Relaxed structures from a DFT study of the reaction RhCl(PF3)2* → RhCl(PF3)* + PF3* on Rh(111) precovered with 23.5 B per nm²

They can include metastable forms and reference structures, such as a clean host or a free molecule. Learned potentials proposed many of the starting structures, and made any amorphous part.

A slab (B37Rh100), relaxed in rev-vdW-DF2 with the first 50 atoms held:
137
Lattice="13.4753 0 0 -6.7377 11.67 0 0 0 27.5" pbc="T T F"
Rh 0 1.556 6
Rh 2.695 1.556 6
Rh 5.39 1.556 6
Rh 8.085 1.556 6
Rh 10.78 1.556 6
Rh -1.347 3.89 6
Rh 1.348 3.89 6
Rh 4.043 3.89 6
Rh 6.738 3.89 6
Rh 9.433 3.89 6
Rh -2.695 6.224 6
Rh 0 6.224 6
Rh 2.695 6.224 6
Rh 5.39 6.224 6
Rh 8.085 6.224 6
Rh -4.043 8.558 6
Rh -1.347 8.558 6
Rh 1.348 8.558 6
Rh 4.043 8.558 6
Rh 6.738 8.558 6
Rh -5.39 10.892 6
Rh -2.695 10.892 6
Rh 0 10.892 6
Rh 2.695 10.892 6
Rh 5.39 10.892 6
Rh 1.348 0.778 8.2
Rh 4.043 0.778 8.2
Rh 6.738 0.778 8.2
Rh 9.433 0.778 8.2
Rh 12.128 0.778 8.2
Rh 0 3.112 8.2
Rh 2.695 3.112 8.2
Rh 5.39 3.112 8.2
Rh 8.085 3.112 8.2
Rh 10.78 3.112 8.2
Rh -1.347 5.446 8.2
Rh 1.348 5.446 8.2
Rh 4.043 5.446 8.2
Rh 6.738 5.446 8.2
Rh 9.433 5.446 8.2
Rh -2.695 7.78 8.2
Rh 0 7.78 8.2
Rh 2.695 7.78 8.2
Rh 5.39 7.78 8.2
Rh 8.085 7.78 8.2
Rh -4.043 10.114 8.2
Rh -1.347 10.114 8.2
Rh 1.348 10.114 8.2
Rh 4.043 10.114 8.2
Rh 6.738 10.114 8.2
Rh 4.02 2.341 10.347
Rh 6.76 2.338 10.326
Rh -5.377 9.335 10.332
Rh 0.001 9.347 10.343
Rh 6.728 11.642 10.342
Rh 2.696 0.002 10.425
Rh 5.374 0.007 10.357
Rh 10.779 0.005 10.396
Rh -1.341 2.336 10.364
Rh 1.349 2.338 10.382
Rh 9.427 2.337 10.373
Rh -0.002 4.671 10.386
Rh 2.687 4.67 10.364
Rh 5.39 4.667 10.385
Rh 8.078 4.675 10.364
Rh 10.775 4.672 10.367
Rh -1.359 7.009 10.374
Rh 1.337 7.005 10.374
Rh 4.047 6.994 10.377
Rh 6.726 7.001 10.361
Rh 9.433 6.993 10.386
Rh -2.674 9.349 10.41
Rh 2.696 9.34 10.361
Rh 5.391 9.331 10.354
Rh 1.345 11.667 10.377
Rh -0.009 1.481 12.507
Rh 5.382 1.651 12.451
Rh 8.085 1.622 12.61
Rh 10.77 1.587 12.632
Rh 4.035 3.919 12.562
Rh 6.742 3.899 12.649
Rh 9.408 3.863 12.601
Rh 0.043 6.186 12.581
Rh 2.724 6.25 12.612
Rh 8.078 6.202 12.571
Rh -4.021 8.532 12.571
Rh 4.01 8.524 12.57
Rh 6.745 8.534 12.585
Rh 1.393 8.565 12.595
Rh -5.441 10.83 12.611
Rh -0.099 11 12.62
Rh -1.352 3.858 12.732
Rh -1.33 8.561 12.718
Rh 5.39 10.84 12.71
Rh 2.693 1.492 12.849
Rh 5.365 6.216 12.789
Rh -2.713 6.262 12.8
Rh 2.681 10.964 12.809
Rh 1.363 3.833 12.881
Rh -2.75 10.884 13.006
B -0.166 2.923 14.018
B 0.026 9.478 13.984
B 10.663 4.514 14.119
B 5.038 0.529 14.162
B 2.836 4.812 14.212
B 1.362 5.624 14.219
B -5.234 9.187 14.179
B 6.972 0.656 14.269
B 11.893 0.664 14.314
B 4.329 2.263 14.34
B -1.344 5.316 14.302
B 9.183 5.266 14.252
B 5.595 7.955 14.328
B 2.916 9.404 14.263
B 1.411 0.503 14.422
B 6.416 4.924 14.427
B 4.678 9.268 14.437
B 1.147 10.725 14.368
B 4.181 10.82 14.445
B 8.626 0.649 14.479
B 10.222 0.726 14.515
B -1.387 7.097 14.499
B 0.269 7.829 14.491
B -2.594 8.164 14.452
B -3.499 9.479 14.509
B -4.484 10.793 14.518
B 2.713 2.917 14.614
B 7.456 7.768 14.557
B -0.117 1.328 14.725
B 1.262 2.228 14.683
B 6.323 6.548 14.709
B 5.881 1.78 14.847
B 5.68 3.438 14.755
B 4.055 3.892 14.818
B 7.908 6.112 14.773
B 1.384 9.052 14.848
B -0.029 6.215 14.87
